DFT results

Compound & Space group & Case & Theory & Remark & Result \\
\hline
Si$_2$H$_6$/C54-TiSi$_2$(111) (Si termination, F precoverage 15.4 nm⁻²) & - & periodic surface cell of 1.36 square nanometres & r²SCAN+rVV10//rev-vdW-DF2 & the same calculation in rev-vdW-DF2 missed its lab check on clean surfaces; the surface itself rearranges; the layer rearranges into a lower form than its reference; it may split as it lands; the layer has a lower arrangement that the search missed; may include a further rebuilding of the surface & E$_{ad}$ (negative = bound) -0.31 eV \\
non-crystalline Ga-Zn oxide of metal composition Ga:Zn = 1:5 & - & Ga atom (bonded to 4 O; 3.79 Å from the defect) at an O vacancy holding one H (charge +1; as H on metal; the missing O was bonded to 1 Ga and 3 Zn; nearest metals Ga at 1.7 Å, Zn at 2.0 Å, Zn at 2.3 Å, Zn at 2.4 Å and Zn at 3.4 Å) & DFT-r2SCAN & such values missed their lab check; a learned potential made the glass & NQCC C_Q for Ga-71 15.6 MHz; asymmetry parameter η of the electric field gradient tensor 0.67 \\
the gas-phase protolysis WH(O)F3 + H2 → WH2(O)F2 + HF & - & - & PBE0-D3(BJ)//ωB97X-D3(BJ) (ωB97X-V for some structures) & the same calculation in ωB97M-V missed its lab check on activation energies & enthalpy barrier at 298 K with respect to the free reactants on the singlet potential energy surface 142.4 kJ/mol \\
decomposition of SiF2I2* into SiFI2* and F* over Ni/Si-terminated NiSi(010) (lattice constants ordered b < a < c) & - & - & harmonic transition-state theory on optB88-vdW//rev-vdW-DF2 & the same calculation in rev-vdW-DF2 missed its lab check on barriers; the path may rise further; only an estimate, as no saddle converged & 200 °C forward rate constant, log10(k/s⁻¹) 10.1; 300 °C forward rate constant, log10(k/s⁻¹) 10.4; 400 °C forward rate constant, log10(k/s⁻¹) 10.7; base-10 logarithm of the per-site reverse rate constant in s⁻¹ at 300 °C and unit coverages -0.2; log10 of the reactive uptake coefficient per gas-surface collision at T = 300 °C -0.9 \\
crystalline Ti(tBuC$_5$H4)2Cl$_2$ & - & P212121 molecular crystal, primitive cell of 4 formula units & r²SCAN-D4//rev-vdW-DF2 & the same calculation in rev-vdW-DF2 missed its lab check on differences between like compounds & electronic energy change on sublimation (no vibrational terms) 125.4 kJ/mol; sublimation enthalpy ΔH$_{sub}$ at 298 K 120.3 kJ/mol; D4 dispersion contribution to the static sublimation energy 73.6 kJ/mol \\
the reaction Si2H6* + Br* → SiH3SiH2* + HBr* on Si-terminated TaSi2(10-12) precovered with 7.9 Br per nm² & - & 1.53 nm² cell & harmonic transition-state theory on RPBE//rev-vdW-DF2 & the surface itself rearranges; it may split as it lands; the layer rearranges into a higher form than its reference, and a lower one may exist; an adsorbed state may be short-lived; the layer has a lower arrangement that the search missed; the barrier may be too high, as the path starts above the reactants' lowest state; may include a further rebuilding of the surface & log10 k$_{fwd}$ (s⁻¹ per site, unit coverages) at 200 °C -13.2; log10 k$_{fwd}$ (s⁻¹ per site, unit coverages) at 300 °C -9.1; log10 k$_{fwd}$ (s⁻¹ per site, unit coverages) at 400 °C -6.1 \\
non-crystalline In-Zn oxide of metal composition In:Zn = 1:5 & - & O atom (bonded to 3 Zn; to 4 Zn without the defect; 3.45 Å from the defect) at an O vacancy holding two H (charge +2; as one H on metal and a hydroxyl; the missing O was bonded to 4 Zn; nearest metals Zn at 1.7 Å, Zn at 2.0 Å, Zn at 2.2 Å, Zn at 2.6 Å and In at 3.1 Å) & DFT-r2SCAN & not checked against measurements; a learned potential made the glass; includes a lasting rearrangement of the glass; without the cell's charged background, about 0.2 eV higher per unit of positive charge; with the core hole its sign may differ & initial-state O 1s core-level shift (CLS) from the mean O binding energy in the defect-free film 0.06 eV; O 1s BE shift (initial state only, same atom, defective minus pristine) 0.54 eV \\
amorphous In-Zn oxide (In:Zn = 5:1) & - & O atom (bonded to 3 In; 3.33 Å from the defect) at interstitial H (charge -1; as H on metal; nearest metals In at 1.9 Å, In at 2.0 Å, In at 2.8 Å, Zn at 3.0 Å and In at 3.2 Å) & DFT-r2SCAN & not checked against measurements; a learned potential made the glass; usually not the lowest form at this charge; includes a lasting rearrangement of the glass; without the cell's charged background, about 0.2 eV higher per unit of positive charge; with the core hole its sign may differ & initial-state O 1s core-level shift (CLS) from the mean O binding energy in the defect-free film -0.87 eV; O 1s BE shift (initial state only, same atom, defective minus pristine) -0.12 eV \\
non-crystalline In-Ga oxide of metal composition In:Ga = 1:1 & - & O atom (bonded to 2 In and 1 Ga; 3.30 Å from the defect) at an O vacancy with one H 3.2 Å away (charge -1; as H on metal; the missing O was bonded to 1 In and 2 Ga; the metals nearest to the vacant site are In at 1.7 Å, Ga at 1.7 Å, Ga at 2.2 Å, Ga at 2.6 Å and Ga at 3.5 Å) & HSE06 on r²SCAN geometries & such values missed their lab check; a learned potential made the glass; metals trap two of the electrons, and in HSE06 such forms are almost never as stable as charge +1; includes a lasting rearrangement of the glass & ¹⁷O quadrupole coupling constant (C_Q) 4.04 MHz \\
tetragonal NbAl$_3$ (niobium trialuminide) & I4/mmm, #139 & Si diffusion by exchange with a vacancy, Al-site species + V_Al pair, chemical-potential range cut off by elemental precipitation or spontaneous vacancies, stability against other compounds not imposed & PBEsol on r²SCAN geometries & the same calculation in r2SCAN missed its lab check; diffusion in real samples may be far faster & diffusion activation energy at the equilibrium vacancy concentration under Nb-rich conditions 2.49 eV; diffusion activation energy at the equilibrium vacancy concentration under Al-rich conditions 3.06 eV \\
a-In–Ga–Zn–O with cation ratio In:Ga:Zn = 1:2:1 & - & Ga atom (bonded to 5 O; 3.85 Å from the defect) at interstitial H (charge -1; as H on metal; nearest metals Ga at 1.6 Å, Zn at 2.1 Å, In at 2.8 Å, Zn at 3.0 Å and Zn at 3.2 Å) & HSE06 on r²SCAN geometries & such values missed their lab check; a learned potential made the glass; usually not the lowest form at this charge & NQCC C_Q for Ga-71 -24.3 MHz \\
β-Si$_3$N$_4$(0001) (NH$_2$: 6.0/nm², NH: 6.0/nm²) & - & reaction NH2* + H2O2 → OOH* + NH3 (surface group's replacement), computational cell spanning 1.50 nm^2 & HSE06-D3(BJ)//r²SCAN+rVV10 with a ωB97M-V cluster correction & not checked against measurements; a higher saddle may lie on the way; the saddle covers only part of the step & activation energy from the adsorbed state 1.59 eV; saddle-point energy relative to the reactant asymptote 0.98 eV; ΔE‡_rev (adsorbed products → TS) 1.63 eV \\